- added boron atom in amorphous Ti60Ni40, in one cell, at the highest saddle of the easiest endless path, with nearby atoms Ni 1.88, Ni 1.93, Ti 2.17, Ti 2.23, Ti 2.25, Ti 2.41 Å away, without zero-point energy: DFT-r2SCAN (remark: not checked against measurements; the chain of hops may not join up in DFT; a learned potential made the glass) permeation activation energy per atom, from α-rhombohedral B 0.35 eV
- OSG (SiCOH) with one methyl group per three Si atoms (modeled as Si30C10O55H30), reaction Si-O + CH3OH → Si-OCH3 + H-O of one molecule with one Si-O bond, for cleavage of one 1.62 Å bond selected for a low transition-state energy, where the attacked Si has 4 O neighbors and the departing O has 2 Si neighbors, with an Si–O–Si angle of 122°: rev-vdW-DF2 on r2SCAN+rVV10 geometries (remark: the same calculation in r2SCAN+rVV10 missed its lab check on reaction energies; the glass is a bond-switching model) E(product) − E(empty glass) − E(free molecule) -0.20 eV